DFT results

At the PBEsol on HSE06 geometries level, a titanium substitutional on zirconium complexed with a fluorine substitutional on oxygen in monoclinic ZrO2 (charge 0, spin 1/2, on the O site with 3 Zr at a mean 2.09 Å, about C1 symmetry, nucleus: Ti with 6 O at 2.03 to 2.27 Å and 1 F at 2.14 Å, part of the defect and with the most spin) (remark: not checked against measurements) shows an e²qQ/h of ⁴⁷Ti of 42.9 MHz.

According to rev-vdW-DF2, Ir(acac)2* + O* → Ir(CH3C(O)CHC(CH2)O)(acac)* + OH* on Ir(100) (acac: acetylacetonate) (remark: the barrier may be too low, as DFT didn't follow the whole path; the barrier may be far too high, as the path may not begin at the reactant's lowest pose) has a transition-state C–H bond length for the bond being broken of 1.49 angstrom, a H-O bond length in the transition state (forming bond) of 1.13 angstrom, a TS imaginary mode frequency with a frozen slab (absolute value) of 714 cm-1, a net Bader charge of the adsorbate at the transition state of -0.95 e and a ZPE correction to Ea,fwd of -0.05 eV.